Ruᵢ in monoclinic hafnium oxide (charge +3, spin 1/2, about Ci symmetry, nucleus: Ru with 6 O at 1.98 to 2.18 Å and 2 Hf at 2.58 Å, part of the defect and with the most spin) was studied in r2SCAN on HSE06 geometries (remark: not checked against measurements), where its ¹⁰¹Ru quadrupole coupling constant C_Q equals 177 MHz.